Computed values

formula  symmetry  system  method  intrinsic (undoped) thermoelectric power at 900 K [μV/K]
Ag2MgGeTe4  I-42m  temperature: 900, bands: hse06  Boltzmann transport at a constant relaxation time (r2SCAN's bands fitted to HSE06's, with spin-orbit coupling)  -139
CdAs2  I4122  temperature: 900, bands: hse06  Boltzmann transport at a constant relaxation time (r2SCAN's bands fitted to HSE06's, with spin-orbit coupling)  -303
SrMo5O8  P21/c  temperature: 900, bands: hse06  Boltzmann transport at a constant relaxation time (r2SCAN's bands fitted to HSE06's, with spin-orbit coupling)  -222
ordered SnTe0.25Se1.75  R3m  temperature: 900, bands: hse06  Boltzmann transport at a constant relaxation time (r2SCAN's bands fitted to HSE06's, with spin-orbit coupling)  -213
ZrIBr  Cm  temperature: 900, bands: hse06  Boltzmann transport at a constant relaxation time (r2SCAN's bands fitted to HSE06's, with spin-orbit coupling)  46